Task: estimate the DFT (PBEsol) result for the MnP-type NiSi (101) twin boundary with Ni in place of Si (GB solute coverage = 0.99 atoms nm⁻²) (remark: not checked against measurements; a lower structure may exist).
Answer: segregation energy from the same sort of site in bulk NiSi (negative if bound) (most stable site) -0.11 eV